NaTiO₂ (R3m); DFT (r2SCAN); average DOS within approximately ±0.2 eV of the Fermi level 0.486 states/eV per atom; average v_F 3.191 10⁵ m/s